Relaxed structures from a DFT study of Na in place of Zn at the 180° domain wall on (21-30) in wurtzite ZnO

They can include metastable forms and reference structures, such as a clean host or a free molecule. Learned potentials proposed many of the starting structures, and made any amorphous part.

The defect with the wall at one place (NaO108Zn107, charge -1), relaxed in r2SCAN+rVV10:
216
Lattice="10.3901 0 0 0 8.5351 0 -0.0003 3.0373 28.6637" pbc="T T T"
O 2.859 0.242 0.389
O 8.052 0.242 0.387
Zn 4.886 0.265 0.404
Zn 10.081 0.266 0.403
Zn 2.288 2.048 0.76
Zn 7.481 2.048 0.758
O 0.26 2.074 0.752
O 5.453 2.075 0.754
O 2.851 5.737 1.458
Zn 4.876 5.749 1.481
O 8.044 5.737 1.455
Zn 10.07 5.751 1.476
O 0.276 7.572 1.792
Zn 2.249 7.558 1.784
O 5.47 7.572 1.797
Zn 7.443 7.558 1.781
O 2.868 2.687 2.502
Zn 4.838 2.692 2.501
O 8.063 2.687 2.498
Zn 10.034 2.693 2.496
O 0.272 4.516 2.846
Zn 2.243 4.514 2.849
Zn 7.436 4.514 2.845
O 5.465 4.515 2.856
O 2.862 8.175 3.546
O 8.057 8.174 3.543
Zn 4.831 8.182 3.562
Zn 10.026 8.183 3.556
O 0.266 1.471 3.896
Zn 2.236 1.464 3.914
O 5.46 1.471 3.904
Zn 7.43 1.463 3.909
O 2.862 5.125 4.605
Zn 4.83 5.129 4.621
O 8.055 5.125 4.6
Zn 10.025 5.133 4.607
O 0.265 6.957 4.944
Zn 2.236 6.954 4.962
O 5.459 6.957 4.953
Zn 7.431 6.954 4.958
O 2.863 2.074 5.661
Zn 4.833 2.075 5.674
O 8.057 2.074 5.656
Zn 10.029 2.076 5.665
O 0.268 3.904 5.982
Zn 2.238 3.904 6.021
O 5.459 3.904 6.007
Zn 7.429 3.902 6.012
O 2.864 7.564 6.71
Zn 4.835 7.564 6.726
O 8.058 7.562 6.706
Zn 10.031 7.568 6.717
O 0.269 0.856 7.052
Zn 2.24 0.856 7.086
O 5.463 0.856 7.066
Zn 7.435 0.855 7.077
Zn 10.028 4.519 7.747
O 2.869 4.513 7.764
Zn 4.837 4.512 7.782
O 8.057 4.515 7.754
O 0.273 6.338 8.094
Zn 2.243 6.341 8.134
O 5.462 6.341 8.115
Zn 7.433 6.341 8.127
O 2.87 1.466 8.83
Zn 4.84 1.464 8.845
O 8.071 1.461 8.819
Zn 10.048 1.466 8.836
O 0.274 3.301 9.115
Zn 2.238 3.297 9.195
O 5.478 3.291 9.164
Zn 7.449 3.291 9.18
Zn 4.843 6.948 9.895
O 8.066 6.943 9.87
Zn 10.038 6.931 9.874
O 2.874 6.951 9.876
O 0.278 8.746 10.191
O 5.479 8.774 10.227
Zn 7.451 8.774 10.24
Zn 2.243 8.78 10.258
O 2.899 3.92 10.919
Zn 4.86 3.908 10.94
O 8.071 3.902 10.922
Zn 10.052 3.897 10.916
O 0.275 5.733 11.278
Zn 2.247 5.731 11.306
O 5.489 5.736 11.286
Zn 7.462 5.728 11.307
O 2.901 9.365 12
Zn 4.862 9.376 12.01
O 8.071 9.38 11.986
Zn 10.055 9.39 11.976
O 0.364 2.622 12.136
Zn 2.272 2.679 12.343
O 5.454 2.677 12.327
Zn 7.442 2.68 12.347
O 2.896 6.345 13.041
Zn 4.858 6.348 13.053
O 8.075 6.338 13.056
Zn 10.058 6.348 13.065
O 0.271 8.194 13.398
Zn 2.237 8.162 13.414
O 5.495 8.169 13.417
Zn 7.467 8.169 13.414
O 2.895 3.289 14.112
Zn 4.884 3.286 14.119
O 7.882 3.282 14.111
Na 10.068 3.274 14.097
Zn 2.271 5.124 14.48
O 5.456 5.136 14.469
Zn 7.446 5.111 14.474
O 0.357 5.292 14.502
Zn 10.062 8.747 15.203
O 2.888 8.751 15.177
Zn 4.853 8.764 15.187
O 8.075 8.76 15.186
Zn 2.277 2.056 15.501
O 5.416 2.053 15.535
Zn 7.468 2.054 15.499
O 0.323 1.936 15.654
O 8.042 5.722 16.238
Zn 10.084 5.721 16.224
O 2.888 5.753 16.241
Zn 4.901 5.76 16.217
O 0.236 7.534 16.646
Zn 2.251 7.547 16.567
Zn 7.504 7.541 16.582
O 5.476 7.566 16.6
Zn 0.317 2.667 17.405
O 2.372 2.695 17.396
Zn 5.467 2.682 17.375
O 7.497 2.655 17.386
Zn 2.91 4.502 17.735
O 4.946 4.507 17.744
Zn 8.08 4.46 17.729
O 10.107 4.475 17.762
Zn 0.297 8.187 18.467
O 2.329 8.176 18.45
Zn 5.504 8.175 18.451
O 7.531 8.165 18.457
Zn 2.934 9.993 18.765
O 4.91 9.993 18.802
Zn 8.13 9.989 18.766
O 10.098 9.999 18.842
Zn 0.344 5.122 19.471
O 2.316 5.129 19.497
Zn 5.546 5.125 19.475
O 7.516 5.116 19.494
Zn 8.143 6.941 19.827
Zn 2.94 6.957 19.822
O 4.914 6.947 19.853
O 10.112 6.942 19.867
Zn 5.549 10.614 20.541
Zn 0.358 10.617 20.567
O 2.328 10.61 20.557
O 7.517 10.607 20.554
Zn 2.951 3.903 20.881
O 4.922 3.906 20.901
Zn 8.151 3.896 20.884
O 10.12 3.909 20.912
Zn 0.359 7.562 21.604
O 2.329 7.559 21.608
Zn 5.552 7.562 21.595
O 7.521 7.555 21.606
Zn 2.955 9.387 21.942
Zn 8.148 9.384 21.939
O 4.927 9.389 21.959
O 10.119 9.386 21.974
Zn 5.553 4.513 22.645
Zn 0.36 4.517 22.653
O 2.331 4.513 22.657
O 7.524 4.511 22.655
Zn 2.958 6.339 22.998
O 4.928 6.34 23.011
Zn 8.151 6.337 22.998
O 10.122 6.341 23.019
Zn 0.359 10 23.718
O 2.331 9.996 23.717
Zn 5.554 9.999 23.709
O 7.525 9.994 23.714
Zn 2.959 3.289 24.045
Zn 8.154 3.287 24.044
O 4.928 3.293 24.06
O 10.123 3.294 24.065
O 2.33 6.945 24.767
O 7.524 6.944 24.766
Zn 0.36 6.954 24.764
Zn 5.555 6.953 24.759
Zn 2.959 8.77 25.107
O 4.928 8.777 25.121
Zn 8.153 8.769 25.105
O 10.122 8.777 25.127
Zn 0.353 3.904 25.82
O 2.324 3.902 25.81
Zn 5.547 3.903 25.817
O 7.518 3.901 25.808
Zn 2.951 5.724 26.17
O 4.921 5.729 26.168
Zn 8.145 5.723 26.169
O 10.115 5.729 26.171
Zn 0.346 9.396 26.887
O 2.319 9.381 26.871
Zn 5.54 9.395 26.885
O 7.513 9.381 26.869
Zn 2.913 11.204 27.186
O 4.938 11.216 27.208
Zn 8.107 11.203 27.184
O 10.133 11.216 27.208
O 2.336 6.342 27.915
O 7.528 6.341 27.913
Zn 0.307 6.369 27.911
Zn 5.5 6.368 27.91
Zn 2.902 8.153 28.264
O 4.931 8.175 28.278
Zn 8.096 8.152 28.26
O 10.124 8.174 28.276

The defect with the wall at one place (NaO108Zn107, charge -1), relaxed in r2SCAN+rVV10:
216
Lattice="10.3901 0 0 0 8.5351 0 -0.0003 3.0373 28.6637" pbc="T T T"
O 2.854 0.245 0.389
O 8.048 0.245 0.388
Zn 4.882 0.266 0.404
Zn 10.076 0.268 0.404
O 0.257 2.077 0.75
Zn 2.284 2.052 0.758
O 5.449 2.077 0.752
Zn 7.477 2.052 0.756
O 2.848 5.74 1.458
O 8.041 5.739 1.456
Zn 4.873 5.75 1.481
Zn 10.067 5.753 1.477
O 0.273 7.573 1.792
Zn 2.246 7.561 1.784
O 5.467 7.573 1.796
Zn 7.44 7.56 1.782
O 2.866 2.689 2.499
Zn 4.836 2.694 2.498
O 8.061 2.689 2.496
Zn 10.032 2.696 2.495
O 0.27 4.517 2.846
Zn 2.241 4.516 2.85
Zn 7.434 4.516 2.845
O 5.463 4.517 2.855
O 2.861 8.176 3.546
O 8.056 8.176 3.543
Zn 4.83 8.183 3.562
Zn 10.025 8.185 3.557
O 0.266 1.473 3.893
Zn 2.235 1.466 3.912
O 5.46 1.473 3.901
Zn 7.43 1.465 3.907
O 2.862 5.127 4.605
Zn 4.831 5.13 4.621
O 8.056 5.126 4.6
Zn 10.025 5.134 4.607
O 0.266 6.959 4.944
Zn 2.238 6.956 4.962
O 5.46 6.958 4.952
Zn 7.433 6.955 4.958
O 2.865 2.076 5.659
Zn 4.835 2.076 5.671
O 8.059 2.076 5.653
Zn 10.031 2.078 5.663
O 0.271 3.905 5.981
Zn 2.24 3.905 6.022
O 5.461 3.905 6.006
Zn 7.431 3.903 6.012
O 2.868 7.564 6.71
Zn 4.838 7.564 6.727
O 8.061 7.562 6.706
Zn 10.034 7.568 6.718
O 0.274 0.857 7.048
Zn 2.244 0.857 7.083
O 5.467 0.857 7.063
Zn 7.439 0.856 7.075
Zn 10.033 4.518 7.748
O 2.874 4.513 7.764
Zn 4.842 4.511 7.782
O 8.062 4.515 7.754
O 0.278 6.337 8.093
Zn 2.249 6.341 8.134
O 5.468 6.341 8.115
Zn 7.439 6.34 8.127
O 2.877 1.467 8.827
Zn 4.847 1.465 8.841
O 8.078 1.463 8.815
Zn 10.055 1.467 8.833
O 0.281 3.301 9.117
Zn 2.245 3.297 9.198
O 5.485 3.291 9.164
Zn 7.457 3.292 9.182
O 2.883 6.949 9.876
Zn 4.852 6.946 9.896
O 8.074 6.942 9.87
Zn 10.047 6.928 9.874
O 0.287 8.745 10.185
O 5.488 8.773 10.22
Zn 7.46 8.774 10.236
Zn 2.252 8.78 10.253
O 2.909 3.918 10.922
Zn 4.87 3.908 10.942
O 8.081 3.902 10.924
Zn 10.063 3.896 10.921
O 0.285 5.733 11.28
Zn 2.257 5.73 11.307
O 5.499 5.735 11.288
Zn 7.472 5.728 11.308
O 2.912 9.364 11.994
Zn 4.874 9.375 12.002
O 8.083 9.383 11.979
Zn 10.066 9.389 11.968
O 0.377 2.619 12.141
Zn 2.286 2.677 12.35
O 5.467 2.674 12.328
Zn 7.457 2.682 12.354
O 2.908 6.343 13.045
Zn 4.872 6.343 13.061
O 8.086 6.341 13.059
Zn 10.071 6.342 13.073
O 0.283 8.196 13.394
Zn 2.25 8.163 13.408
O 5.51 8.169 13.408
Zn 7.483 8.176 13.409
O 2.909 3.279 14.119
Zn 4.899 3.283 14.117
O 7.89 3.281 14.118
Na 10.086 3.255 14.113
Zn 2.278 5.117 14.471
O 5.459 5.134 14.48
Zn 7.449 5.111 14.467
O 0.366 5.287 14.509
O 2.903 8.748 15.17
Zn 10.076 8.744 15.196
Zn 4.866 8.755 15.174
O 8.091 8.767 15.18
O 5.463 2.046 15.547
Zn 2.28 2.057 15.542
Zn 7.454 2.061 15.533
O 0.371 1.922 15.703
O 8.075 5.718 16.245
Zn 10.059 5.705 16.241
O 2.899 5.729 16.264
Zn 4.862 5.729 16.251
Zn 2.252 7.545 16.549
O 0.242 7.526 16.631
O 5.474 7.548 16.581
Zn 7.5 7.545 16.561
O 2.892 2.707 17.302
Zn 4.903 2.704 17.278
O 8.046 2.671 17.304
Zn 10.089 2.667 17.301
Zn 2.268 4.5 17.625
Zn 7.5 4.491 17.629
O 0.242 4.492 17.677
O 5.474 4.511 17.656
Zn 0.288 8.191 18.447
O 2.323 8.174 18.434
Zn 5.486 8.173 18.426
O 7.513 8.155 18.441
Zn 2.893 9.98 18.786
O 4.927 9.981 18.808
Zn 8.072 9.965 18.808
O 10.088 9.976 18.865
Zn 0.292 5.129 19.514
O 2.32 5.128 19.506
Zn 5.5 5.128 19.504
O 7.528 5.118 19.508
Zn 2.924 6.948 19.807
O 4.9 6.949 19.843
Zn 8.128 6.94 19.819
O 10.099 6.952 19.861
Zn 5.526 10.61 20.537
Zn 0.343 10.614 20.562
O 2.315 10.611 20.554
O 7.495 10.608 20.568
Zn 2.934 3.907 20.875
O 4.906 3.903 20.905
Zn 8.132 3.897 20.884
O 10.102 3.903 20.922
Zn 0.348 7.569 21.599
O 2.318 7.562 21.598
Zn 5.54 7.566 21.586
O 7.51 7.56 21.601
Zn 2.943 9.386 21.945
Zn 8.14 9.383 21.949
O 4.913 9.389 21.964
O 10.11 9.389 21.982
Zn 5.544 4.515 22.65
Zn 0.352 4.519 22.661
O 2.321 4.512 22.658
O 7.513 4.511 22.66
Zn 2.946 6.341 22.988
O 4.918 6.343 23.004
Zn 8.14 6.34 22.991
O 10.112 6.345 23.014
Zn 0.35 10.002 23.724
O 2.322 9.998 23.717
Zn 5.544 10 23.71
O 7.515 9.997 23.719
Zn 2.951 3.291 24.046
Zn 8.145 3.29 24.047
O 4.92 3.294 24.062
O 10.114 3.296 24.07
O 2.322 6.947 24.76
O 7.516 6.946 24.762
Zn 0.352 6.957 24.76
Zn 5.546 6.955 24.753
Zn 2.951 8.771 25.106
O 4.919 8.778 25.122
Zn 8.145 8.77 25.108
O 10.114 8.778 25.13
Zn 0.346 3.907 25.824
O 2.317 3.904 25.811
Zn 5.54 3.905 25.818
O 7.511 3.904 25.812
Zn 2.944 5.728 26.166
O 4.914 5.732 26.165
Zn 8.138 5.727 26.166
O 10.109 5.733 26.168
Zn 0.341 9.398 26.889
O 2.314 9.383 26.871
Zn 5.534 9.396 26.884
O 7.506 9.383 26.871
Zn 2.907 11.206 27.187
O 4.932 11.217 27.208
Zn 8.101 11.206 27.186
O 10.127 11.218 27.21
O 2.331 6.345 27.912
O 7.523 6.344 27.911
Zn 0.302 6.371 27.908
Zn 5.495 6.37 27.907
Zn 2.898 8.155 28.264
O 4.926 8.176 28.278
Zn 8.091 8.154 28.262
O 10.119 8.176 28.277
